Computed values

compound & space group & system & functional & result \\
\hline
hexagonal ordered Hf₀.₅Zr₀.₅N & P6̄m2 & zirconium-site molybdenum (Mo(Zr)), 1 in 9 & HSE06 hybrid DFT & substitution energy 3.25 eV \\
monoclinic IrTe₅ & C2/m & (010) facet, 10.2 Å film & HSE06 hybrid DFT & computed electronic band gap 0.00 eV \\
tetragonal Pt₆TiMg & P4/mmm & neutral magnesium vacancy (V(Mg)), 32-atom cell & r2SCAN meta-GGA & D(E) averaged from about 0.4 eV below to about 0.4 eV above E_F 0.653 states/eV per atom \\
Al6PAs5 & R3 & - & HSE06 hybrid DFT & volume 22.4 Å^3/atom \\
AlZnZr₂ & - & slab cut parallel to the (100) plane, about 11 Å thick ({110} on the underlying tetragonal axes), with In for the outermost Al & DFT (PBEsol) & D(E) averaged from about 0.2 eV below to about 0.2 eV above E_F 0.932 states/eV per atom \\
orthorhombic Ni₅Si & Cmmm & (010) facet, 5.1 Å film & LDA+SOC & net spin moment 0.18 μ_B/atom \\
Au3Bi5Sb & P31m & (10-10) surface, 5.9 Å film & PET-OMat-S (machine-learned potential) & surface energy σ 0.35 J m-2 \\
monoclinic NiRb₄O₄ & C2/m & - & DFT (PBEsol) & lowest zone-center optical phonon frequency (negative if imaginary) 70.43 cm⁻¹ \\
TiRh5Ga4 & P4/mmm & (110) surface, 4.2 Å film & r2SCAN meta-GGA & avg. NN distance r_NN 2.588 angstrom; film thickness t from the outermost nuclear positions 2.280 angstrom; shortest interatomic distance d_min 2.559 angstrom \\
orthorhombic Zn₅PtLa₆ & Cmmm & (010) facet, 7.8 Å film & vdW-DF3-opt1 & workfunction 3.35 eV \\
GaTi₃ & - & slab cut parallel to the (111) plane, about 9 Å thick, with Au for the outermost Ga & DFT (PBEsol) & D(E) averaged from about 0.2 eV below to about 0.2 eV above E_F 1.258 states/eV per atom; spin polarisation of the electronic states near the Fermi level -1.42 %; largest atomic spin magnetic moment 0.282 μ_B \\
tetragonal Sn₂In₂Ag & I4mm & neutral indium antisite on the silver site (In(Ag)), 25-atom cell & HSE06 hybrid DFT & D(E) averaged from about 0.4 eV below to about 0.4 eV above E_F 0.424 states/eV per atom \\